First-principles data

a freestanding (-111)-oriented monoclinic Hf$_{0.5}$Zr$_{0.5}$O$_{2}$ (P21/c) thin film with a thickness of 5 cation layers (Hf and Zr in alternate planes, with 2 × (O replaced by NH) on each face per 44 Å² cell) was studied in PBEsol on r2SCAN+rVV10 geometries (remark: not checked against measurements), where its surface energy per unit area (mean of both faces, relative to the crystal and free NH3 and H2O at 0 K) equals 1.8 J m⁻², its relative energy ΔE with the bulk m-phase (P21/c) and isolated NH$_{3}$ and H$_{2}$O at 0 K as reference states equals 486.0 meV per cation and its ΔE$_{rxn}$ of the bare slab with NH$_{3}$, evolving H$_{2}$O, per O exchanged for NH (negative if exothermic) equals 0.884 eV.
Within one-shot HSE06 on r2SCAN+rVV10 orbitals and geometries, a free-standing (111) film of 5 cation layers cut from cubic P-43m HfO2 (bare, held to its symmetry) (remark: not checked against measurements; keeps its phase only while its symmetry is held) is found to have a surface energy per unit area (mean of both faces) of 1.1 J m⁻² and a ΔE$_{tot}$ w.r.t. the bulk P21/c phase of 496.3 meV per cation.
a freestanding (001)-oriented monoclinic ZrO$_{2}$ (P21/c) thin film with a thickness of 12 cation layers (bare) was studied in one-shot HSE06 on r2SCAN+rVV10 orbitals and geometries (remark: not checked against measurements), where its surface energy per unit area (mean of both faces) equals 1.5 J m⁻² and its ΔE$_{tot}$ w.r.t. the bulk P21/c phase equals 206.2 meV per cation.